* Mn5Co (space group Amm2): vdW-DF2 volume per atom 11.2 Å³/atom